DFT results

formula  space group  functional  ΔHf [eV per atom]
ScLuSe2BrCl  Pmm2  SevenNet-l3i5+D3(BJ) (machine-learned potential)  -1.95
InHfZn  I4mm  r2SCAN+rVV10  -0.13